DFT results

PBEsol gives zinc ejected from its lattice site in GaP under an applied strain of −2.5% an energy stored in the Frenkel pair of 4.02 eV. PBEsol gives tin ejected from its lattice site in GaAs under an applied strain of −1.1% an energy stored in the Frenkel pair of 5.16 eV and a pair relaxation volume of -3.85 Å³. PBEsol predicts that gallium ejected from its lattice site in GaP under an applied strain of +0.2% has an energy stored in the Frenkel pair of 5.41 eV and a pair relaxation volume of -1.11 Å³. PBEsol predicts that Hg knocked out of GaP at −2% strain has an energy stored in the Frenkel pair of 4.85 eV and a pair relaxation volume of -7.00 Å³. PBEsol gives thallium ejected from its lattice site in InP under an applied strain of +1% an energy stored in the Frenkel pair of 4.75 eV and a pair relaxation volume of -4.37 Å³. PBEsol gives Tl knocked out of InSb at −0.9% strain an energy stored in the Frenkel pair of 2.17 eV.